HSE06 gives LiCaAgC$_{4}$ in No. 8 a computed smallest direct gap of 3.30 eV.
r²SCAN+U gives perovskite PrCoO3 in Pnma an E$_{form}$ of -2.5 eV/atom.
PBE gives Ce3Sc2Zr2Cu3 in P4/mmm a ρ$_{calc}$ of 7.09 g/cc, a formation energy with respect to competing phases of 27 meV per atom, a cohesive energy per atom of 4.56 eV/atom and a Fermi-level density of states of 1.12 per eV per atom.
r²SCAN+rVV10 gives BaZn(CO$_{3}$)F$_{2}$ in No. 176 (treated as non-magnetic) an E$_{form}$ of -2.6 eV/atom.
PBE against the same structure predicts that CsYCdTe$_{3}$ in No. 160 (compare: structure) has a PBE energy relative to the lower-energy structure reported in the trial of 37 meV per atom.
r²SCAN+rVV10 gives KMoBr$_{4}$ in No. 13 a computed smallest direct gap of 2.14 eV.
HSE06 gives SrLuCuS3 in Cmcm a computed band gap of 2.3 eV.
r²SCAN+rVV10 gives Rb₂NaSbCl₆ in Fm3̄m a ρ$_{calc}$ of 2.96 g/cc, a formation energy with respect to competing phases of 29 meV per atom and a cohesive energy per atom of 3.15 eV/atom.